Ir1 Na2 O6 Tl2 [C2/m]
functional: r²SCAN
number of 2p electrons per oxygen atom in filled states: 4.9
O 2p-band center vs. EF (occupied states): -3.68 eV

Ag1 C1 Sc1 Y2 [P4/mmm]
functional: r²SCAN
λ at the reflectance dip: 600 nm
dip reflectivity R_dip: 37 %